DFT results

rev-vdW-DF2 run on atomic H adsorbate/Cu(111) system finished: d_min(H–Cu), adsorbate H to surface Cu = 1.74 Å